Simulation summary

Ba15LuHf16O48 (space group Cm) / r²SCAN0 / density 8.47 g/cm^3 / signed distance to the hull of all other phases (positive above) 41 meV per atom
YMn2B6 (space group Immm) / DFT-r2SCAN / density 5.34 g/cm^3 / signed distance to the hull of all other phases (positive above) 5 meV per atom / E_coh per atom 5.87 eV atom⁻¹ / density of states at the Fermi energy 0.19 per eV per atom